Calculated properties

Ge₉C in Cm (+1.5% biaxial strain in the (010) plane) was studied in DFT-PBEsol, where its longest distance from C to its first shell of neighbours equals 2.194 Å and its strain normal to the (010) plane equals -0.701 %. monoclinic Nb6C5 in C2/m (+1.2% uniaxial strain along [100]) was studied in DFT-PBE, where its longest distance from C to its first shell of neighbours equals 2.290 Å and its mean transverse strain equals -0.270 %.